Computed values

According to r2SCAN+D3(BJ)-ATM, Zr5TiGa2C2 (Amm2) has a formation energy per atom of -0.79 eV atom⁻¹.
At the DFT-PBEsol level, tetragonal Hf₅Mn₄Ga (P4/mmm) shows a formation energy per atom of -0.23 eV atom⁻¹.
At the DFT-r2SCAN level, the (010) surface of Pb4CdS5 (Immm) (11.7 Å film) shows a surface formation energy of 0.17 J/m^2.
According to r2SCAN+SOC, the (11-20) surface of Ti3TaIn2 (P-3m1) (9.3 Å film) has a surface formation energy of 1.82 J/m^2.
According to DFT-r2SCAN, Sn substituting for Al (Sn_Al) (site 3 of 3) in trigonal In₄GaAl₃N₈ (P3m1) (1 in 9) has a substitution energy of 3.77 eV.
At the DFT-PBEsol level, neutral antisite Ti on the Ge sublattice (Ti_Ge) in tetragonal TiIrCoGe (I4̄m2) (32-atom cell) (remark: doubtful: the moment doesn't fit the electron count, so bands are partly filled on this k-mesh) shows a total spin moment per cell of 0.836 μ_B and a max. atomic spin moment ms of 0.238 μ_B.
At the GAM level, the (110) facet of cubic MgZrZn₂ (Fm3̄m) (20.7 Å film) (remark: doubtful: it includes the strain energy of another functional's geometry) shows a surface formation energy of 1.40 J/m^2.
According to HSE12s, the (100) facet of tetragonal ScZrTi₂P₂ (I4mm) (3.7 Å film) (remark: doubtful: it includes the strain energy of another functional's geometry) has a surface formation energy of 2.11 J/m^2.